Calculated properties

Task: estimate the DFT-LDA result for BeCdSeTe (space group Pmm2) (remark: doubtful: it includes the strain energy of another functional's geometry).
Answer: energy of mixing from Be2SeTe and Cd2SeTe in the P-4m2 structure 49.78 meV/atom